{"formula": "Si(110), with one H on each top Si atom", "case": "reaction SiH4 → SiH3* + H* (opening one of the surface's Si-Si bonds), 1.25 nm² cell", "xc": "r²SCAN+rVV10", "length of the new Si-Si bond in the product [Å]": 2.35, "length of the new H-Si bond in the product [Å]": 1.49}
{"formula": "bond scission of adsorbed Mo(OH)Cl₃ that gives MoOCl₃* and H* on molybdenum (110)", "xc": "rev-vdW-DF2", "breaking O-H bond distance at the TS [Å]": 1.21, "absolute value of the transition-state imaginary frequency, frozen slab [1/cm]": 1262, "net QTAIM charge on the adsorbate in the transition state [e]": -1.86, "ZPE correction to Ea,fwd [eV]": -0.18}
{"formula": "otherwise H-passivated 4H-SiC(0001) surface with bilayer-high steps", "case": "reaction SiH2Cl* + H* → SiH2* + HCl(g) (elimination from an adsorbed fragment; the group's Cl leaves with the other site's H) at an atom of a step's edge and the lower terrace's nearest (C-SiH2Cl and Si-H), periodic surface cell, 2.62 nm²", "xc": "transition-state theory on RPBE//r²SCAN+rVV10", "remark": "not checked against measurements; the reference surface relaxed to a lower form", "log10 of the rate constant in s⁻¹ at 1100 °C": 5.5, "log10 of the rate constant in s⁻¹ at 1350 °C": 6.8, "log10 of the rate constant in s⁻¹ at 1600 °C": 7.7}
{"formula": "gaseous NbOF", "case": "name: fluorooxoniobium", "xc": "ωB97M-V without VV10//ωB97X-D3(BJ)", "remark": "not checked against measurements", "electronic contribution to the mean static polarizability [Å3]": 8.95}
{"formula": "α-cristobalite SiO₂(101) surface with a single-silanol density of 4.9 nm⁻²", "case": "reaction O-SiMe2(NMe2)* + O3 → O-SiMe2(NMeCH2-OOOH)* (oxidant's insertion; following O-H* + SiMe2(NMe2)2 → O-SiMe2(NMe2)* + HNMe2; the grafted Si is bonded to one O of the surface), periodic surface cell, 1.63 nm²", "xc": "r²SCAN+rVV10", "transition-state interatomic distance of the C–O bond made in the reaction [Å]": 3.60, "transition-state interatomic distance of the H–O bond made in the reaction [Å]": 1.39, "TS bond length of the C–H bond that is cleaved [Å]": 1.23, "lower bound on the magnitude of the imaginary frequency at the transition state [1/cm]": 235}
{"formula": "polar orthorhombic (Pca21) Hf0.5Zr0.5O2 with Sn on 6.25% of the cation sites", "case": "stress-free, one quasi-random Hf15Zr15Sn2O64 cell, uniform polarization reversal with the polar and spacer layers swapping roles", "xc": "PBEsol", "remark": "not checked against measurements; another path to the same state is lower", "energy barrier for polarization reversal [meV per formula unit]": 75.1}
{"formula": "cleavage of iodine from surface-bound CH₃I, with CH₃ and I both staying adsorbed, on tetragonal WSi₂(112) terminated by silicon", "xc": "RPBE//rev-vdW-DF2", "remark": "not checked against measurements", "reaction energy with each species adsorbed separately [eV]": -2.21}
{"formula": "β-Si₃N₄", "case": "interstitial N, M_tot = 1 μ_B at q = -2, M_tot = 0 μ_B at q = -3, metastable state at q = -2", "xc": "r2SCAN", "remark": "one charge is never the lowest (negative U); an unsure charge correction; from an extrapolated curve; such values missed their lab check", "ΔE_rel at q = -2, initial geometry q = -3 [eV]": 0.59, "Huang–Rhys factor in charge state -2, starting from the geometry of charge state -3": 9.6}
{"formula": "solid Sn(tBu)2(C5H4NSe)2 (C5H4NSe has SMILES [Se-]c1ccccn1)", "case": "molecular crystal, space group C2, 1 formula unit per primitive cell", "xc": "rev-vdW-DF2", "remark": "this method missed its lab check on differences between like compounds; this functional's sublimation energies depend on the pseudopotentials", "static sublimation energy without vibrational contributions [kJ/mol]": 147.1, "ΔH_subl at T = 298 K [kJ/mol]": 143.9, "E_coh (relative to isolated molecules at the in-crystal geometry) [kJ/mol]": 151.6, "molecular relaxation energy (gas-phase minimum minus isolated molecule at its crystal geometry) [kJ/mol]": -4.6}
{"formula": "Co", "sg": "Fm3̄m", "case": "freestanding [111]-oriented nanowire, 0.56 nm in diameter,, 14 atoms per unit cell", "xc": "PBEsol", "remark": "this method missed its lab check on elements' work functions", "work function [eV]": 4.10}
{"formula": "zinc-blende Si₀.₅Ge₀.₅", "case": "interstitial Si, chemically ordered alloy, total spin moment of 0 μ_B in the +2 charge state and 1 μ_B in the +1 charge state", "xc": "HISS + one-dimensional multiphonon theory with HSE06 coupling", "remark": "it has rearranged away from the named sites; one charge is never the lowest (negative U); one vibration describes it poorly; such values missed their lab check badly, and real capture can be far faster", "direct non-radiative multiphonon capture cross-section for holes at 300 K, defect initially in charge state +1 [cm²]": 1.7e-16}
{"formula": "bare amorphous InGaZnO4", "case": "C atom (in CH3AlCl; bonded to 3 H and Al) of reacted AlMe2Cl (split into CH3AlCl (on O) and CH3 (on O)), coverage 0.86 per nm²", "xc": "r²SCAN ΔSCF on r²SCAN+rVV10 geometries", "remark": "not checked against measurements; one small patch, and a learned potential made the glass; other products may be lower", "C 1s core-level shift with respect to C bound to 3 H and Al in gaseous dimethylaluminum chloride [eV]": -0.53, "initial-state part of the C 1s shift (relative to C bonded to 3 H and Al in gaseous AlMe2Cl) [eV]": 0.36, "final-state (screening) part of the C 1s shift (relative to C bonded to 3 H and Al in gaseous AlMe2Cl) [eV]": -0.89}
{"formula": "amorphous HfO₂ with a surface OH density of 6.7 nm⁻²", "case": "surface Hf atom (bonded to 6 O, and to F of the adsorbate; 3.3 Å below the adsorbate-free surface's top heavy atom) beside intact adsorbed CHF3, θ = 0.84 nm⁻²", "xc": "HSE06 ΔSCF on r²SCAN+rVV10 geometries", "remark": "its lab check passed, but had no case like this; one small patch, and a learned potential made the glass; its calibration, in a metal, may not carry over; less sure for a transition metal in a compound", "hafnium 4f7/2 ionisation energy referred to the adsorbate-free surface's vacuum level after calibration against a single measured line [eV]": 20.83}
{"formula": "isolated neutral Sn–Hf atom pair", "case": "lowest electronic state found, head-on collision, vs. center-of-mass energy", "xc": "scalar-relativistic CCSD(T)", "remark": "not checked against measurements; lacks spin-orbit coupling, which matters here", "distance of closest approach r0 at E = 1 eV [Å]": 2.061, "distance of closest approach r0 at E = 3 eV [Å]": 1.965, "distance of closest approach r0 at E = 10 eV [Å]": 1.771, "distance of closest approach r0 at E = 30 eV [Å]": 1.532, "distance of closest approach r0 at E = 100 eV [Å]": 1.240}
{"formula": "cubic BAs", "sg": "F4̄3m", "case": "interstitial F, q = -1", "xc": "PBEsol", "isotropic on-site force constant of F [eV/Å²]": 8.7}
{"formula": "the gas-phase dissociative electron attachment e⁻ + ZrCp(NMe2)2 → ZrCp(NMe2)⁻ + NMe2", "xc": "ωB97M-V//ωB97X-D3(BJ)", "remark": "not checked against measurements; a ground state's spin is unsure", "thermochemical threshold at 0 K [eV]": 3.66}
{"formula": "wurtzite Al₀.₇₅Sc₀.₂₅N(0001) film sandwiched between two W(110) electrodes under short-circuit boundary conditions", "case": "abrupt-interface single-domain slab with 8 cation planes, minority cations forming ordered zigzag chains, film lattice imposed in plane on bcc W", "xc": "PBEsol on r²SCAN+rVV10 geometries", "remark": "the same calculation in r2SCAN+rVV10 missed its lab check; the electrode is strained by up to 6.7%; includes any change in the interface's bonding", "change in electron barrier height on polarisation reversal (pointing away from the electrode minus towards it) [eV]": -0.83}
{"formula": "adsorbate layer of SiH₃ on TaSi₂(101̄2) with Si termination", "case": "cell cross-section 1.53 nm^2", "xc": "r²SCAN+rVV10//rev-vdW-DF2", "remark": "not checked against measurements", "adsorbate formation energy averaged over the layer, 0.7 nm⁻², with chemical potentials set by SiH₄(g) and H₂(g) [eV]": -1.05, "adsorbate formation energy averaged over the layer, 2.6 nm⁻², with chemical potentials set by SiH₄(g) and H₂(g) [eV]": -1.02, "adsorbate formation energy averaged over the layer, 3.9 nm⁻², with chemical potentials set by SiH₄(g) and H₂(g) [eV]": -0.98, "adsorbate formation energy averaged over the layer, 5.2 nm⁻², with chemical potentials set by SiH₄(g) and H₂(g) [eV]": -0.89}
{"formula": "Au3In", "sg": "Pmmn", "case": "(011) top surface, current along [100], single crystal with fully diffuse surfaces, with the a axis shorter than b", "xc": "r²SCAN + a Boltzmann size-effect model", "remark": "not checked against measurements; its bulk resistivity comes from a calculation that missed its lab check", "square-wire resistivity at 295 K and 5 nm linewidth [uOhm cm]": 26.6, "square-wire resistivity at 295 K and 10 nm linewidth [uOhm cm]": 17.4, "square-wire resistivity at 295 K and 20 nm linewidth [uOhm cm]": 13.0}
{"formula": "rutile-type TiO₂ with 2 substitutional La on the Ti sublattice and 1 vacancy on the O sublattice per 8-formula-unit cell", "case": "lowest-energy arrangement considered, (101) film with in-plane lattice parameters fixed to those of MoO₂, SG P1, axes as in ideal rutile", "xc": "LDA", "remark": "not checked against measurements; the rutile cell is probably only metastable; the rutile cell is partly reconstructed; for one orientation of the dopants", "cell parameter a [Å]": 4.896, "b lattice parameter [Å]": 4.827, "c [Å]": 3.137, "V per formula unit [Å3]": 35.90, "maximum lattice angle deviation from 90° [deg]": 12.1}
{"formula": "amorphous AlOF", "case": "reaction Al* + 3 F* + HI(g) → Al vacancy + AlF2I(g) + HF(g) at a top Al atom (originally bonded to 4 F and 2 O), in a rebuilt form of the surface, 1.39 nm² cell", "xc": "r²SCAN+rVV10", "remark": "this method missed its lab check on which materials etch; one site of one small amorphous model", "ΔE_overall per atom removed [eV]": 5.91}
{"formula": "gaseous Ga(allyl)⁻", "case": "doublet, rearranged, anion of: (allyl)gallium", "xc": "ωB97X-D3(BJ)", "remark": "more diffuse functions might bind the anion more; the ion is at best metastable", "E_ZPE [eV]": 1.849}
{"formula": "W (110), bare", "case": "HfCl4 adsorbed on a full inhibitor layer of bis(dimethylamino)dimethylsilane (bound by SiMe2(NMe2)2 → SiC4H12N* + C2H6N*; 1.3 per nm²), less one molecule per cell,, simulation cell cross-section 1.48 nm²", "xc": "transition-state theory on optB88-vdW//r²SCAN+rVV10", "remark": "not checked against measurements; with estimated vibrations", "Arrhenius desorption activation energy of the intact molecule at 250 °C [eV]": 2.52, "log10 k_des (k_des in s⁻¹) for desorption of the intact molecule at 150 °C": -11.7, "log10 k_des (k_des in s⁻¹) for desorption of the intact molecule at 250 °C": -5.9, "log10 k_des (k_des in s⁻¹) for desorption of the intact molecule at 350 °C": -2.0}
{"formula": "ordered Hf₀.₅Zr₀.₅O₂", "sg": "Pc", "case": "Si replacing Hf, polar orthorhombic phase, Hf and Zr in alternate (001) planes, charge -1, spin 1/2, about C1 symmetry, nucleus: Zr with 7 O at 2.09 to 2.29 Å, 3.34 Å from the atom with the most spin", "xc": "HSE06", "remark": "the isotropic part is numerically unsure by about 3 MHz; the isotropic part lacks core polarization", "zirconium-91 principal hyperfine coupling (smallest in magnitude) [MHz]": -5.56, "zirconium-91 principal hyperfine coupling (intermediate in magnitude) [MHz]": -5.71, "⁹¹Zr principal hyperfine coupling constant of largest magnitude [MHz]": -7.85}
{"formula": "amorphous ternary oxide containing gallium and zinc in a mole ratio of 5 to 1", "case": "Ga atom (bonded to 5 O; 3.61 Å from the defect) at interstitial H (charge +1; as a hydroxyl; nearest metals Ga at 2.4 Å, Ga at 2.6 Å, Ga at 2.6 Å, Ga at 2.8 Å and Ga at 3.4 Å)", "xc": "r2SCAN", "remark": "such values missed their lab check; a learned potential made the glass; includes a lasting rearrangement of the glass", "⁷¹Ga quadrupole coupling constant (C_Q) [MHz]": 14.9, "EFG asymmetry parameter η": 0.49}
{"formula": "single Pt atom on freestanding 1H-MoSe₂ monolayer with an Se divacancy formed by removing the top and bottom Se atoms of one column", "xc": "RPBE on r²SCAN+rVV10 geometries", "remark": "the same calculation in r2SCAN+rVV10 missed its lab check; the top is a crossing of two electronic states", "transition-state energy relative to the isolated atom, for passage through the sheet [eV]": -2.65, "energy relative to an adatom on the pristine sheet at the transition state for passing through [eV]": -0.61}
{"formula": "c-CH(CH₃)CH₂CH₂CH₂CH₂/Rh(211)", "xc": "rev-vdW-DF2", "ΔE_ZPE upon adsorption [eV]": -0.09, "total net Bader charge summed over the adsorbate atoms [e]": 0.03, "adsorbate-induced work function change, one adsorbate per 1.07 nm² [eV]": -0.68, "highest adsorbate normal-mode frequency (harmonic approximation) [1/cm]": 2997}
{"formula": "homonuclear pair of neutral lanthanum atoms in isolation", "case": "lowest electronic state found, classical scattering by the repulsive part of the potential, La striking La at rest, by laboratory energy", "xc": "scalar-relativistic r²SCAN", "remark": "not checked against measurements", "stopping cross section due to elastic nuclear collisions at 200 eV [eV Å²]": 639, "stopping cross section due to elastic nuclear collisions at 600 eV [eV Å²]": 1190, "stopping cross section due to elastic nuclear collisions at 2000 eV [eV Å²]": 2150, "stopping cross section due to elastic nuclear collisions at 6000 eV [eV Å²]": 3440}
{"formula": "Ti substituting for Si at the coincidence interface of C54 TiSi2(001) with Ru(0001)", "case": "one antisite atom per 0.79 nm², matched at 1:3 surface cells, rotated by 29.9°, Ru strained by 2% and 1.4%, with a the shortest axis and c the longest", "xc": "r2SCAN", "remark": "not checked against measurements; an idealized interface, with no sites tried inside the Ru; the conductor would break within itself first", "free-surface segregation energy of an antisite atom from a substitutional site in bulk TiSi₂ to the TiSi₂ fracture surface (negative if bound) [eV]": -1.55}
{"formula": "gaseous GeF3", "case": "name: trifluorogermyl radical", "xc": "ωB97X-D3(BJ)", "r(Ge-F) (center to ligand) [Å]": 1.725, "narrowest F–Ge–F angle [deg]": 106, "∠(F–Ge–F)_max [deg]": 107}
{"formula": "amorphous In_1Ga_1Sn_1O_x", "xc": "DD-RSH-CAM (Thomas-Fermi range)", "remark": "a learned potential made the glass; not checked against measurements; this method's gaps are too wide, to judge by measurements on In-Ga-Zn oxides; larger cells give narrower gaps", "calculated Eg with tail states [eV]": 4.10}
{"formula": "clean hexagonal La₂O₃(0001)", "case": "surface O atom (bonded to 6 La; 2.0 Å below the adsorbate-free surface's top heavy atom) beside the adsorbed product of the step MoO2Cl2 → MoO2Cl* + Cl*, θ = 0.83 nm⁻²", "xc": "r²SCAN ΔSCF on r²SCAN+rVV10 geometries", "remark": "its lab check passed, but had no case like this; the product may have lower forms; a little less sure, as it converged slowly", "oxygen 1s ionisation energy referred to the adsorbate-free surface's vacuum level after calibration against a single measured line [eV]": 532.79}